1. BaAc<sub>2</sub>I<sub>8</sub> [C2/m, no. 12]: r2SCAN+rVV10 5p-projected electron count per Ba site in the occupied bands 6.0, band center ε_5p − E<sub>VBM</sub> of occupied Ba states -12.50 eV, 6d-projected electron count per Ac site in the occupied bands 1.8, 5f-projected electron count per Ac site in the occupied bands 0.5, band center ε_5f − E<sub>VBM</sub> of occupied Ac states -2.58 eV, 5p-projected electron count per I site in the occupied bands 5.4
2. TlAgMnCl<sub>6</sub> [P312, no. 149]: r2SCAN+U+rVV10 ΔH<sub>f</sub> -1.03 eV per atom
3. La<sub>2</sub>NiRh<sub>3</sub> [R-3m, no. 166]: r2SCAN bulk modulus K 137 GPa
4. BaAu2SnGe [P4/nmm]: r2SCAN density ρ 9.76 g/cm^3
5. YRhBN [P4/nmm]: r2SCAN 2p-projected electron count per N site in the occupied bands 4.1, occupied N 2p band center relative to the Fermi level -4.49 eV
6. Cs5RbAu6 [Immm]: r2SCAN ΔH<sub>f</sub> -0.35 eV per atom
7. ordered HfGa<sub>0.5</sub>Al<sub>2.5</sub> [Pbam, no. 55]: r2SCAN density of states at the Fermi energy 0.40 per eV per atom
8. Ag<sub>6</sub>Zn<sub>5</sub>In [Cmmm, no. 65]: r2SCAN single-crystal elastic constant C11 141 GPa, single-crystal elastic constant C12 63.1 GPa, single-crystal elastic constant C13 101 GPa, single-crystal elastic constant C22 142 GPa, single-crystal elastic constant C23 97.4 GPa, single-crystal elastic constant C33 97.7 GPa
9. Pd<sub>2</sub>CuGa<sub>8</sub> [C2/m, no. 12]: r2SCAN real part of the relative permittivity at 633 nm -13, imaginary part of the relative permittivity at 633 nm 33
10. Nb3S5 [P1]: r2SCAN bulk modulus K 90 GPa
11. Tm<sub>4</sub>RhIn [F-43m, no. 216]: r2SCAN absorptive part of the interband relative permittivity at 0.5 eV 95, absorptive part of the interband relative permittivity at 0.75 eV 44, absorptive part of the interband relative permittivity at 1 eV 35, absorptive part of the interband relative permittivity at 1.25 eV 33, absorptive part of the interband relative permittivity at 1.5 eV 27, absorptive part of the interband relative permittivity at 2 eV 14
12. Pd<sub>3</sub>TiSe<sub>4</sub> [P-43m, no. 215]: r2SCAN+rVV10 ΔH<sub>f</sub> -0.53 eV per atom
13. SrPd2Al9 [P6/mmm]: r2SCAN minimum Pd–Al interatomic distance 2.34 Å, minimum Sr–Al interatomic distance 3.54 Å
14. K<sub>4</sub>Fe<sub>2</sub>O<sub>5</sub> [P2<sub>1</sub>/c, no. 14]: r2SCAN site-averaged Fe spin moment (incl. induced contributions) 4.7 Bohr magnetons
15. Rb<sub>3</sub>Tl<sub>3</sub>CuCl<sub>8</sub> [C2/m, no. 12]: r2SCAN+U+rVV10 Cu local moment 0.65 Bohr magnetons
16. Pd<sub>3</sub>CuAl<sub>2</sub> [P4/mmm, no. 123]: r2SCAN real part of the relative permittivity at 633 nm -10, imaginary part of the relative permittivity at 633 nm 10